DFT results

rev-vdW-DF2 with HSE06 band edges run on Ga7AlAs8 in F-43m, interstitial B, an ordered alloy, with the pure elements as reservoirs (remark: a lower state may be missing; not checked against measurements) finished: formation energy with Fermi level in mid gap = 3.86 eV, most stable charge with Fermi level in mid gap = 1 e
r2SCAN with HSE06 band edges run on orthorhombic ordered Mg0.5Zn0.5O in Pmc2_1, no. 26, nickel dopant on a magnesium site (NiMg), an ordered alloy, with the pure elements as reservoirs (remark: not checked against measurements) finished: formation energy with Fermi level in mid gap = 4.11 eV, most stable charge with Fermi level in mid gap = 0.00 e